Simulation summary

diamond cubic Si [Fd-3m, cubic], pair made of the hydrogen interstitial and a substitutional gold dopant (H<sub>i</sub>–Au<sub>Si</sub>), charge +1, C1 symmetry, atom: the defect's H, with 1 Si and 1 Au as neighbours; DFT (r2SCAN); harmonic zero-point energy with H less that with D: 55 meV
4H-SiC, pair made of the hydrogen interstitial and a magnesium-for-silicon substitution (H<sub>i</sub>–Mg<sub>Si</sub>), 4H polytype, charge 0, C1 but nearly Cs symmetry, atom: the defect's H, with 1 C and 1 Mg as neighbours; DFT (r2SCAN); harmonic zero-point energy with H less that with D: 85 meV